Relaxed structures from a DFT study of these cases:
- the reaction Y(dmae)2* + Hdmae(g) → Y(dmae)3* + H* (on O) (dmae = 2-dimethylaminoethoxide) at a top Y atom (originally bonded to 5 O) on bare bixbyite Y2O3(111)
- the reaction Y(dmae)3* + 3 H* (on O) → Y vacancy holding 3 H + Y(dmae)3(g) (dmae = 2-dimethylaminoethoxide) at a top Y atom (originally bonded to 5 O) on bare bixbyite Y2O3(111)
- the reaction Y* + 3 Hdmae(g) → Y vacancy holding 3 H + Y(dmae)3(g) (dmae = 2-dimethylaminoethoxide) at a top Y atom (originally bonded to 5 O) on bare bixbyite Y2O3(111)
- the etch reaction 1/2 Y2O3(s) + 3 Hdmae(g) → Y(dmae)3(g) + 1.5 H2O(g) (dmae = 2-dimethylaminoethoxide) of bulk Y2O3 (Ia-3)
- a top Y atom (originally bonded to 5 O) carrying 2 dmae (the surface has 2 H on its O atoms; dmae = 2-dimethylaminoethoxide) on bare bixbyite Y2O3(111)
- a top Y atom (originally bonded to 5 O) carrying 3 dmae (the surface has 3 H on its O atoms; dmae = 2-dimethylaminoethoxide) on bare bixbyite Y2O3(111)

They can include metastable forms and reference structures, such as a clean host or a free molecule. Learned potentials proposed many of the starting structures, and made any amorphous part.

A slab (C12H33N3O75Y48), relaxed in r2SCAN+rVV10 with the first 40 atoms held:
171
Lattice="14.9658 0 0 -7.4829 12.9608 0 0 0 27.5" pbc="T T F"
O -0.028 6.558 6
O -1.793 9.699 6
O 1.81 9.658 6
O 3.585 6.307 6.317
O -3.818 6.697 6.316
O 0.222 12.912 6.317
O 9.199 3.11 6.449
O 7.665 6.412 6.45
O 10.955 0.029 6.457
O 5.573 3.434 6.451
O 2.027 3.454 6.459
O 9.457 9.473 6.458
Y -0.003 8.639 6.75
Y 7.278 2.026 6.811
Y 9.565 5.29 6.811
Y 5.596 5.64 6.811
Y -1.866 5.791 6.893
Y 3.394 8.45 6.894
Y -1.538 11.675 6.894
Y 11.103 2.109 7.04
Y 3.754 2.286 7.041
Y 1.62 5.534 7.039
Y 7.582 8.562 7.041
Y -3.504 8.785 7.039
Y 1.873 11.597 7.039
Y 0.318 2.337 7.259
Y -5.621 11.512 7.259
Y 5.294 12.068 7.259
O 1.976 0.774 7.368
O 13.301 1.325 7.368
O 7.161 10.857 7.368
O 5.379 0.816 7.641
O 11.563 4.25 7.64
O 5.496 7.889 7.642
O -0.355 4.382 7.806
O 3.86 10.463 7.805
O -3.515 11.071 7.805
O -1.696 7.598 8.076
O 1.743 7.694 8.076
O -0.058 10.624 8.076
O 7.532 2.316 8.98
O 5.633 5.276 8.977
O 9.211 5.386 8.97
O 10.996 1.924 9.217
O 3.633 2.491 9.231
O 7.822 8.578 9.204
O -4.058 8.654 9.347
O 2.033 12.118 9.305
O 1.998 5.128 9.387
O -5.806 11.654 9.441
O 5.519 12.155 9.436
O 0.272 2.089 9.455
Y 2.146 0.883 9.826
Y 11.042 4.178 9.793
Y 5.834 7.452 9.798
Y 7.175 10.667 9.804
Y 5.595 1.346 9.863
Y 13.112 1.388 9.899
Y 0.003 4.306 10.035
Y 7.408 4.349 9.971
Y -3.736 10.797 10.002
Y 3.735 10.815 10.017
Y 9.108 1.138 10.157
Y 1.81 7.27 10.212
Y 9.397 7.287 10.216
Y -2.153 7.738 10.201
Y 0.294 10.901 10.187
Y 3.935 4.476 10.283
O -0.296 6.511 10.596
O 2.022 9.479 10.637
O -1.72 9.925 10.561
O 12.943 3.482 10.726
O 5.468 9.445 10.665
O -3.446 12.947 10.689
O 7.149 0.022 10.816
O 11.333 6.144 10.813
O 3.928 6.761 10.802
O 7.418 6.377 11.003
O 5.777 3.271 11.127
O 9.226 3.415 11.078
H 9.322 3.988 11.891
O 1.694 1.058 11.966
O 7.495 11.01 11.96
O 9.541 0.536 12.122
O 13.138 0.886 12.059
O -3.98 10.543 12.222
O 3.794 11.111 12.215
O 0.345 4.236 12.251
H 7.793 2.357 12.386
O 9.581 7.826 12.393
O 3.381 4.411 12.458
O 0.232 10.606 12.515
O -1.988 7.824 12.633
O 1.612 7.401 12.706
Y -1.891 10.039 12.749
Y -0.32 6.294 12.772
Y 2.214 9.682 12.868
Y 5.612 9.919 12.899
Y -1.706 3.067 13.05
Y 3.781 6.585 12.978
Y -3.9 12.826 12.994
Y 0.137 12.783 13.04
Y 11.204 6.349 13.057
Y 9.02 9.945 13.098
Y 0.05 0.062 13.179
Y 11.303 0.182 13.23
Y 1.886 2.866 13.165
O 9.365 5.046 13.233
Y 7.685 6.601 13.159
O 7.467 2.155 13.276
Y 5.423 3.482 13.409
O 5.725 5.713 13.379
O -2.027 5.165 13.62
O 4.013 8.649 13.628
O -1.895 12.089 13.599
O 3.863 1.936 13.706
O 7.27 8.695 13.705
O 11.273 2.303 13.869
O -5.695 11.925 14.012
O 0.017 2.069 14.051
O 5.697 11.89 14.268
O 2.004 11.933 14.367
Y 9.347 3.247 14.471
H -3.789 9.143 14.889
O 7.074 3.844 15.135
H 5.827 11.73 15.207
H 2.87 5.861 15.325
H 9.017 8.098 15.333
H -2.304 8.276 15.35
H 4.57 6.396 15.576
N -4.068 7.169 15.592
C -3.351 8.444 15.615
C 1.793 11.665 15.721
H 2.189 3.733 15.759
N 4.206 4.341 15.882
C 3.778 5.735 15.933
H 6.557 5.696 15.916
H 1.167 10.76 15.862
H -2.517 5.816 15.954
H 8.976 6.437 15.974
C 9.51 7.389 16.005
H 0.046 12.895 16.039
H 3.345 2.442 16.141
O 10.121 4.332 16.092
H 11.171 0.48 16.223
C 6.676 4.632 16.206
H 2.741 11.446 16.239
C 3.1 3.488 16.319
N 9.177 1.14 16.468
C -3.365 6.225 16.511
C 1.054 12.772 16.46
H -3.394 8.924 16.603
C 5.356 4.144 16.789
C 10.567 1.057 16.924
H 10.982 2.064 16.966
H 5.445 3.068 16.962
H 7.419 4.625 17.022
H 3.502 6.046 16.953
H 9.44 7.796 17.025
H 7.392 2.048 17.085
C 10.741 5.082 17.053
C 8.425 1.967 17.421
H 2.856 3.648 17.381
H -2.987 6.787 17.382
H 8.863 2.964 17.456
H 0.912 12.431 17.503
H 11.435 4.478 17.67
H 5.148 4.626 17.762
H 10.01 5.503 17.771
H 10.637 0.585 17.918
H 8.445 1.52 18.428

A slab (C12H33N3O75Y48), relaxed in r2SCAN+rVV10 with the first 40 atoms held:
171
Lattice="14.9658 0 0 -7.4829 12.9608 0 0 0 27.5" pbc="T T F"
O -0.028 6.558 6
O -1.793 9.699 6
O 1.81 9.658 6
O 3.585 6.307 6.317
O -3.818 6.697 6.316
O 0.222 12.912 6.317
O 9.199 3.11 6.449
O 7.665 6.412 6.45
O 10.955 0.029 6.457
O 5.573 3.434 6.451
O 2.027 3.454 6.459
O 9.457 9.473 6.458
Y -0.003 8.639 6.75
Y 7.278 2.026 6.811
Y 9.565 5.29 6.811
Y 5.596 5.64 6.811
Y -1.866 5.791 6.893
Y 3.394 8.45 6.894
Y -1.538 11.675 6.894
Y 11.103 2.109 7.04
Y 3.754 2.286 7.041
Y 1.62 5.534 7.039
Y 7.582 8.562 7.041
Y -3.504 8.785 7.039
Y 1.873 11.597 7.039
Y 0.318 2.337 7.259
Y -5.621 11.512 7.259
Y 5.294 12.068 7.259
O 1.976 0.774 7.368
O 13.301 1.325 7.368
O 7.161 10.857 7.368
O 5.379 0.816 7.641
O 11.563 4.25 7.64
O 5.496 7.889 7.642
O -0.355 4.382 7.806
O 3.86 10.463 7.805
O -3.515 11.071 7.805
O -1.696 7.598 8.076
O 1.743 7.694 8.076
O -0.058 10.624 8.076
O 7.533 2.311 8.989
O 5.639 5.27 8.98
O 9.208 5.392 8.966
O 10.992 1.919 9.222
O 3.638 2.491 9.232
O 7.821 8.576 9.205
O -4.062 8.652 9.344
O 2.032 12.137 9.337
O 1.998 5.129 9.381
O -5.809 11.655 9.44
O 5.52 12.152 9.433
O 0.275 2.088 9.453
Y 2.148 0.881 9.824
Y 11.051 4.181 9.788
Y 5.837 7.449 9.799
Y 7.174 10.666 9.803
Y 5.599 1.341 9.866
Y 13.11 1.385 9.894
Y 0.004 4.305 10.032
Y 7.42 4.34 9.986
Y -3.74 10.794 10.001
Y 3.731 10.812 10.009
Y 9.097 1.171 10.22
Y 1.803 7.276 10.209
Y 9.395 7.283 10.217
Y -2.155 7.738 10.197
Y 0.29 10.903 10.189
Y 3.932 4.482 10.265
O -0.298 6.508 10.594
O 2.018 9.482 10.634
O -1.726 9.923 10.555
O 12.951 3.479 10.724
O 5.465 9.442 10.664
O -3.444 12.944 10.69
O 7.155 0.024 10.839
O 11.335 6.146 10.806
O 3.919 6.766 10.79
O 7.421 6.374 11.005
O 5.778 3.262 11.14
O 9.263 3.44 11.055
H 9.323 4.026 11.869
O 1.691 1.049 11.962
O 7.495 11.002 11.96
O 13.141 0.873 12.053
O 9.506 0.664 12.235
O 0.351 4.236 12.248
O -3.994 10.533 12.214
O 3.786 11.13 12.199
O 3.379 4.411 12.446
O 9.579 7.813 12.403
O 0.219 10.579 12.511
O -1.998 7.81 12.63
O 1.604 7.405 12.705
Y -1.903 10.023 12.746
Y -0.323 6.293 12.769
Y 2.208 9.693 12.874
Y 5.611 9.915 12.891
Y -1.681 3.062 13.04
Y 11.203 6.333 13.047
Y 3.765 6.6 12.965
Y -3.901 12.815 12.998
Y 9.017 9.934 13.101
Y 0.125 12.757 13.055
Y 0.053 0.051 13.177
Y 11.314 0.17 13.236
Y 1.882 2.858 13.159
O 9.365 5.018 13.186
Y 7.682 6.588 13.164
O 5.705 5.733 13.341
Y 5.371 3.512 13.359
O -2.024 5.155 13.615
O 4.007 8.657 13.623
O -1.919 12.051 13.609
O 3.852 1.939 13.702
O 7.26 8.686 13.7
O 7.34 1.92 13.767
O 11.34 2.288 13.882
O -5.697 11.914 14.013
O 0.028 2.059 14.05
Y 9.391 3.165 14.342
O 2.035 11.836 14.348
O 5.697 11.881 14.267
H 7.039 2.153 14.661
H -3.813 9.071 14.927
O 7.027 3.935 15.104
H 5.831 11.715 15.205
H 2.825 5.899 15.305
H 8.993 8.024 15.334
H -2.332 8.194 15.38
H 4.522 6.445 15.556
N 10.868 7.083 15.587
C -3.38 8.357 15.641
H 2.156 3.765 15.743
C 1.849 11.583 15.71
N 4.169 4.387 15.866
H -2.55 5.723 15.931
C 3.733 5.778 15.912
H 6.515 5.772 15.92
H 8.945 6.34 15.926
H 1.243 10.669 15.874
O 10.078 4.238 16.01
C 9.476 7.292 15.991
H 0.087 12.787 16.028
H 3.321 2.484 16.134
H 11.205 0.431 16.243
C 6.636 4.702 16.189
H 2.808 11.388 16.215
C 3.068 3.529 16.306
N 9.197 1.064 16.438
C 1.099 12.686 16.446
C -3.404 6.117 16.49
H -3.43 8.816 16.639
C 5.32 4.2 16.772
C 10.58 1.019 16.917
H 10.977 2.033 16.934
H 5.422 3.125 16.944
H 3.456 6.092 16.932
H 7.378 1.941 17.014
H 7.386 4.676 16.999
C 10.697 4.959 16.993
H 9.393 7.669 17.02
C 8.413 1.899 17.355
H 8.822 2.909 17.363
H 2.821 3.692 17.367
H -3.037 6.656 17.379
H 0.969 12.351 17.493
H 11.389 4.338 17.596
H 5.109 4.677 17.746
H 9.965 5.361 17.72
H 10.644 0.576 17.925
H 8.428 1.483 18.376

A slab (C12H33N3O75Y48), relaxed in r2SCAN+rVV10 with the first 40 atoms held:
171
Lattice="14.9658 0 0 -7.4829 12.9608 0 0 0 27.5" pbc="T T F"
O -0.028 6.558 6
O -1.793 9.699 6
O 1.81 9.658 6
O 3.585 6.307 6.317
O -3.818 6.697 6.316
O 0.222 12.912 6.317
O 9.199 3.11 6.449
O 7.665 6.412 6.45
O 10.955 0.029 6.457
O 5.573 3.434 6.451
O 2.027 3.454 6.459
O 9.457 9.473 6.458
Y -0.003 8.639 6.75
Y 7.278 2.026 6.811
Y 9.565 5.29 6.811
Y 5.596 5.64 6.811
Y -1.866 5.791 6.893
Y 3.394 8.45 6.894
Y -1.538 11.675 6.894
Y 11.103 2.109 7.04
Y 3.754 2.286 7.041
Y 1.62 5.534 7.039
Y 7.582 8.562 7.041
Y -3.504 8.785 7.039
Y 1.873 11.597 7.039
Y 0.318 2.337 7.259
Y -5.621 11.512 7.259
Y 5.294 12.068 7.259
O 1.976 0.774 7.368
O 13.301 1.325 7.368
O 7.161 10.857 7.368
O 5.379 0.816 7.641
O 11.563 4.25 7.64
O 5.496 7.889 7.642
O -0.355 4.382 7.806
O 3.86 10.463 7.805
O -3.515 11.071 7.805
O -1.696 7.598 8.076
O 1.743 7.694 8.076
O -0.058 10.624 8.076
O 7.508 2.315 8.966
O 5.643 5.271 8.976
O 9.214 5.417 8.975
O 11.014 1.912 9.207
O 3.631 2.486 9.225
O 7.822 8.57 9.223
O 2.033 12.133 9.323
O 0.28 2.09 9.447
O 2.009 5.127 9.359
O -4.065 8.656 9.371
O -5.813 11.646 9.441
O 5.519 12.146 9.44
Y 2.141 0.87 9.808
Y 5.595 1.33 9.844
Y 11.057 4.203 9.802
Y 5.853 7.449 9.811
Y 7.173 10.654 9.816
Y 13.111 1.385 9.885
Y 0 4.308 10.009
Y 7.441 4.35 9.983
Y -3.744 10.786 10.009
Y 3.732 10.834 10.025
Y 9.099 1.195 10.165
Y 3.936 4.479 10.228
Y 1.813 7.257 10.184
Y -2.149 7.752 10.21
Y 0.296 10.946 10.196
Y 9.402 7.266 10.29
O -0.285 6.514 10.563
O 1.997 9.475 10.617
O -1.701 9.961 10.581
O -2.001 3.478 10.704
O 5.439 9.448 10.682
O -3.456 12.941 10.684
O 7.149 0.057 10.843
O 11.372 6.172 10.826
O 3.931 6.752 10.794
O 9.263 3.382 10.952
O 7.393 6.358 11.043
O 5.781 3.234 11.118
H 9.348 4.011 11.777
O 1.661 1.006 11.945
O 13.133 0.876 12.047
O 7.484 10.969 11.98
O 9.508 0.66 12.163
O 0.373 4.229 12.205
O -3.985 10.534 12.236
O 3.717 11.121 12.268
O 3.378 4.38 12.411
O 9.578 7.796 12.474
O -1.936 7.859 12.64
O 0.297 10.691 12.618
Y -0.308 6.302 12.733
O 1.636 7.374 12.662
Y 2.193 9.586 12.804
Y -1.869 10.084 12.76
O 9.438 4.976 12.859
Y 5.596 9.9 12.919
Y -1.655 3.084 12.995
Y 3.781 6.562 12.954
Y -3.94 12.798 12.974
Y 1.845 2.834 13.102
Y 9.005 9.887 13.131
Y 0.14 12.893 13.087
Y 0.029 0.026 13.179
Y 11.275 0.24 13.235
Y 11.24 6.372 13.158
Y 5.327 3.454 13.268
Y 7.687 6.501 13.263
O 5.668 5.631 13.401
O -1.939 5.165 13.56
O 3.998 8.613 13.627
O -1.913 12.149 13.584
O 3.802 1.937 13.675
O 7.233 8.647 13.718
O 11.365 2.38 13.86
O 0.027 2.048 14.036
O 7.357 2.177 13.958
O -5.713 11.893 14.028
O 5.663 11.893 14.276
Y 9.551 3.465 14.355
O 1.934 12.622 14.647
H 7.058 2.091 14.873
H -3.51 9.926 14.967
O 7.823 4.915 15.082
O 10.699 5.211 15.212
H -1.953 9.036 15.183
H 5.796 11.732 15.214
H 3.146 4.581 15.436
N -3.66 7.881 15.504
H -1.921 6.755 15.616
C -2.975 9.167 15.553
H 4.445 5.783 15.684
H 9.421 8.821 15.681
H 11.587 0.879 16.034
H 3.547 2.273 16.001
N 5.015 3.781 15.956
C 4.017 4.847 16.046
H 6.471 6.158 16.024
H 9.433 7.079 16.011
C 1.905 12.407 16.021
C 9.99 8.008 16.138
C 7.094 5.262 16.204
C -2.833 6.884 16.207
C 11.415 5.541 16.345
H 1.167 11.633 16.3
H 5.154 1.733 16.431
H 2.874 12.027 16.387
C 4.447 2.558 16.54
H 7.966 0.952 16.628
H 12.189 4.795 16.595
H -2.897 9.558 16.579
N 9.838 1.876 16.683
H 11.851 2.461 16.726
C 6.206 4.145 16.745
C 11.261 1.551 16.823
H 6.812 3.237 16.811
C 9.002 0.669 16.854
H 7.759 5.534 17.049
H 3.669 4.99 17.081
H 10.751 5.609 17.228
H -2.551 7.252 17.21
H 10.077 8.239 17.211
H 4.228 2.7 17.61
H 10.049 3.75 17.618
H 8.435 3.036 17.747
H 11.463 1.087 17.802
C 9.5 2.819 17.755
H 5.892 4.396 17.776
H 9.025 0.358 17.915
H 9.755 2.405 18.744

A slab (C12H33N3O75Y48), relaxed in r2SCAN+rVV10 with the first 40 atoms held:
171
Lattice="14.9658 0 0 -7.4829 12.9608 0 0 0 27.5" pbc="T T F"
O -0.028 6.558 6
O -1.793 9.699 6
O 1.81 9.658 6
O 3.585 6.307 6.317
O -3.818 6.697 6.316
O 0.222 12.912 6.317
O 9.199 3.11 6.449
O 7.665 6.412 6.45
O 10.955 0.029 6.457
O 5.573 3.434 6.451
O 2.027 3.454 6.459
O 9.457 9.473 6.458
Y -0.003 8.639 6.75
Y 7.278 2.026 6.811
Y 9.565 5.29 6.811
Y 5.596 5.64 6.811
Y -1.866 5.791 6.893
Y 3.394 8.45 6.894
Y -1.538 11.675 6.894
Y 11.103 2.109 7.04
Y 3.754 2.286 7.041
Y 1.62 5.534 7.039
Y 7.582 8.562 7.041
Y -3.504 8.785 7.039
Y 1.873 11.597 7.039
Y 0.318 2.337 7.259
Y -5.621 11.512 7.259
Y 5.294 12.068 7.259
O 1.976 0.774 7.368
O 13.301 1.325 7.368
O 7.161 10.857 7.368
O 5.379 0.816 7.641
O 11.563 4.25 7.64
O 5.496 7.889 7.642
O -0.355 4.382 7.806
O 3.86 10.463 7.805
O -3.515 11.071 7.805
O -1.696 7.598 8.076
O 1.743 7.694 8.076
O -0.058 10.624 8.076
O 7.598 2.256 9.003
O 5.696 5.261 8.968
O 9.215 5.387 8.993
O 10.968 1.937 9.24
O 3.663 2.471 9.213
O 7.81 8.546 9.219
O 2.012 5.131 9.331
O 0.254 2.085 9.444
O -4.06 8.624 9.363
O -5.811 11.674 9.425
O 2.016 12.161 9.375
O 5.522 12.159 9.445
Y 2.132 0.899 9.845
Y 5.617 1.289 9.841
Y 11.026 4.206 9.819
Y 5.818 7.442 9.826
Y 7.194 10.653 9.833
Y 13.088 1.387 9.881
Y 0.015 4.322 9.983
Y 7.471 4.33 9.997
Y -3.76 10.78 9.987
Y 3.724 10.809 10.004
Y 3.933 4.489 10.158
Y 1.832 7.285 10.22
Y -2.094 7.726 10.203
Y 0.249 10.902 10.231
Y 9.108 1.155 10.276
Y 9.373 7.282 10.257
O -0.245 6.47 10.604
O 1.978 9.512 10.607
O 5.443 9.457 10.644
O -1.754 9.921 10.595
O -2.025 3.51 10.666
O -3.444 12.954 10.662
O 11.331 6.187 10.903
O 3.932 6.709 10.858
O 7.217 0.051 10.965
O 5.837 3.189 11.084
O 7.353 6.314 11.084
O 9.28 3.463 11.202
O 1.685 1.092 11.983
O 7.597 10.933 11.952
O 12.998 0.99 12.076
O -4.068 10.577 12.147
O 0.283 4.157 12.177
O 3.689 11.167 12.188
O 3.412 4.279 12.259
O 9.462 7.691 12.426
O 9.488 0.927 12.517
O -1.809 7.788 12.546
O 1.619 7.463 12.55
O 0.163 10.581 12.595
Y -0.178 6.218 12.843
Y -2.047 10.002 12.827
Y -1.584 3.121 12.89
Y 2.195 9.644 12.857
Y 5.624 9.945 12.902
Y -4.019 12.85 12.93
Y 5.234 3.407 13.139
Y 3.593 6.461 13.103
Y -3.594 6.686 13.102
Y 9.344 2.932 13.24
Y 0.08 12.656 13.237
Y 7.494 12.927 13.185
Y 1.824 2.976 13.294
Y 7.536 6.705 13.279
Y 9.133 9.876 13.26
O -2 12.125 13.497
Y 4.007 12.913 13.455
O -2.096 5.171 13.599
O 4.001 8.563 13.574
O 5.643 5.499 13.663
O 7.235 8.73 13.742
O 3.783 1.96 13.811
O -0.05 2.064 14.036
O 7.284 2.219 14.039
O 5.759 11.811 14.009
O -5.697 11.93 14.048
O 9.288 5.175 14.067
O 11.349 2.418 14.186
O 1.816 5.241 14.352
O -3.719 8.811 14.357
O 2.055 11.711 14.379
H 5.238 0.966 15.258
H 1.707 5.328 15.303
H -3.557 8.941 15.295
H 2.007 11.524 15.318
C 6.861 2.335 15.391
C 11.926 2.761 15.446
H 13.024 2.784 15.372
H 6.177 3.198 15.522
C 9.39 5.021 15.468
H -2.295 11.693 15.681
H 14.073 1.142 15.817
H 11.631 3.766 15.755
H 9.565 3.962 15.752
C 6.097 1.133 15.911
H 7.317 4.796 15.943
H 10.273 5.555 15.856
N 7.72 6.802 15.885
H 9.625 7.704 15.888
H 7.715 2.565 16.047
H 5.691 6.323 16.03
H 6.057 8.052 16.039
N -0.589 12.864 15.965
H 8.255 8.795 16.124
N 12.103 0.433 16.194
C 8.142 5.452 16.223
H 6.449 12.39 16.207
C 13.552 0.42 16.447
C 6.38 7.078 16.409
C 8.653 7.811 16.372
H -0.895 10.824 16.351
C -1.461 11.759 16.376
H 10.459 1.669 16.549
C 11.551 1.749 16.509
H 8.719 0.727 16.612
H 4.399 11.379 16.674
H 5.716 1.386 16.918
H 2.949 12.369 16.942
C 7.956 0.031 16.952
C 4.032 12.347 17.021
H 0.939 12.019 17.108
H 8.318 5.329 17.309
H -1.834 11.912 17.401
H 13.748 0.649 17.507
H 11.892 2.105 17.499
H 6.375 7.075 17.511
H 8.787 7.74 17.464
H 7.571 0.377 17.926
H 4.301 12.467 18.084

A slab (C12H33N3O75Y48), relaxed in r2SCAN+rVV10 with the first 40 atoms held:
171
Lattice="14.9658 0 0 -7.4829 12.9608 0 0 0 27.5" pbc="T T F"
O -0.028 6.558 6
O -1.793 9.699 6
O 1.81 9.658 6
O 3.585 6.307 6.317
O -3.818 6.697 6.316
O 0.222 12.912 6.317
O 9.199 3.11 6.449
O 7.665 6.412 6.45
O 10.955 0.029 6.457
O 5.573 3.434 6.451
O 2.027 3.454 6.459
O 9.457 9.473 6.458
Y -0.003 8.639 6.75
Y 7.278 2.026 6.811
Y 9.565 5.29 6.811
Y 5.596 5.64 6.811
Y -1.866 5.791 6.893
Y 3.394 8.45 6.894
Y -1.538 11.675 6.894
Y 11.103 2.109 7.04
Y 3.754 2.286 7.041
Y 1.62 5.534 7.039
Y 7.582 8.562 7.041
Y -3.504 8.785 7.039
Y 1.873 11.597 7.039
Y 0.318 2.337 7.259
Y -5.621 11.512 7.259
Y 5.294 12.068 7.259
O 1.976 0.774 7.368
O 13.301 1.325 7.368
O 7.161 10.857 7.368
O 5.379 0.816 7.641
O 11.563 4.25 7.64
O 5.496 7.889 7.642
O -0.355 4.382 7.806
O 3.86 10.463 7.805
O -3.515 11.071 7.805
O -1.696 7.598 8.076
O 1.743 7.694 8.076
O -0.058 10.624 8.076
O 7.586 2.268 9.003
O 5.689 5.255 8.976
O 9.212 5.386 8.991
O 10.971 1.937 9.233
O 3.669 2.476 9.222
O 7.806 8.554 9.217
O 2.019 5.123 9.342
O 0.256 2.083 9.445
O -4.058 8.63 9.359
O -5.807 11.673 9.429
O 2.021 12.157 9.369
O 5.521 12.158 9.446
Y 5.606 1.312 9.847
Y 11.028 4.213 9.816
Y 5.813 7.445 9.826
Y 7.194 10.656 9.84
Y 2.134 0.897 9.852
Y 13.088 1.388 9.887
Y 0.012 4.32 9.983
Y 7.464 4.336 10.013
Y -3.753 10.782 9.991
Y 3.729 10.805 10.005
Y 9.114 1.165 10.239
Y 3.939 4.487 10.199
Y 1.833 7.275 10.221
Y 9.372 7.289 10.243
Y -2.094 7.729 10.205
Y 0.254 10.878 10.207
O -0.249 6.468 10.605
O 1.987 9.502 10.596
O -1.758 9.918 10.596
O 12.938 3.509 10.669
O 5.446 9.46 10.66
O -3.432 12.956 10.675
O 7.213 0.041 10.92
O 11.329 6.193 10.899
O 3.932 6.713 10.864
O 7.358 6.329 11.07
O 5.856 3.191 11.153
O 9.289 3.461 11.183
O 1.678 1.083 11.98
O 7.585 10.945 11.962
O 12.975 0.996 12.078
O 0.273 4.152 12.176
O -4.043 10.594 12.162
O 3.675 11.162 12.194
O 3.42 4.295 12.3
O 9.462 7.725 12.402
O 9.494 0.932 12.474
O 1.61 7.465 12.55
O 0.155 10.584 12.532
O -1.807 7.794 12.553
Y -0.183 6.214 12.846
Y -2.041 10 12.847
Y -1.589 3.114 12.902
Y 2.18 9.636 12.851
Y 5.62 9.967 12.922
Y -4 12.845 12.949
Y 3.595 6.47 13.112
Y -3.608 6.689 13.095
Y 0.071 12.663 13.099
Y 9.361 2.935 13.216
Y 5.25 3.423 13.244
Y 7.491 12.94 13.192
Y 1.816 2.976 13.277
Y 7.533 6.732 13.258
Y 9.136 9.889 13.262
Y 3.955 12.91 13.446
O -2.107 5.168 13.597
O 5.644 5.555 13.637
O 3.992 8.584 13.581
O -1.951 12.126 13.612
O 3.768 1.943 13.756
O 7.237 8.754 13.757
O -0.055 2.063 14.045
O 7.297 2.232 14.02
O 9.332 5.204 13.964
O -5.694 11.942 14.046
O 5.738 11.858 14.034
O 11.344 2.375 14.222
O 1.943 11.712 14.349
O 1.793 5.244 14.358
O -3.738 8.8 14.354
H 5.37 0.974 15.325
H 1.664 5.329 15.307
H -3.566 8.948 15.287
H 1.954 11.579 15.299
H 7.898 0.775 15.394
C 7.358 1.743 15.355
H 12.707 3.391 15.435
C 9.432 4.997 15.357
C 11.911 2.634 15.506
H 13.386 1.078 15.595
H 9.61 3.929 15.6
H 7.358 4.717 15.784
H 10.316 5.509 15.772
N 7.735 6.735 15.839
H 3.464 2.036 15.855
H 9.634 7.657 15.859
C 6.01 1.518 16.024
H 7.969 2.416 15.98
H 5.718 6.22 16.002
C 12.497 1.391 16.148
C 8.17 5.374 16.112
H 6.057 7.955 16.053
N 11.549 0.27 16.178
H 11.164 3.074 16.177
H 8.257 8.719 16.163
H 5.595 11.81 16.225
N 5.344 2.764 16.405
C 6.4 6.976 16.391
C 8.667 7.729 16.361
H 9.825 1.44 16.477
C 3.934 2.509 16.715
H 4.022 11.214 16.761
C 4.706 12.066 16.797
H 6.168 0.868 16.907
H 3.437 3.458 16.931
C 10.366 0.625 16.952
H 2.212 12.729 17.026
H 12.823 1.655 17.171
H 8.334 5.205 17.193
H 8.816 7.609 17.446
H 7.04 3.393 17.5
H 6.415 6.945 17.492
H 3.833 1.859 17.6
C 5.96 3.324 17.603
H 5.572 4.326 17.791
H 4.958 12.272 17.85
H 10.631 0.935 17.977
H 5.747 2.695 18.484
